First-principles data

We ran r2SCAN+rVV10 on Fe_{Cu} (site 1 of 6) in Co2 Cu3 Ni1 in P3m1, #156 (16.7% Fe substitution) and found that its DOS within ~0.4 eV of E_F is 0.738 states/eV per atom, its spin polarisation near the Fermi level is -57.70 %, its cell spin magnetic moment is 11.24 Bohr magnetons and its maximum site-projected spin moment is 2.827 Bohr magnetons.

We ran vdW-DF3-opt2 on Al3 As2 In1 N2 in P3m1, #156 and found that its DOS within ~0.2 eV of E_F is 0.081 states/eV per atom.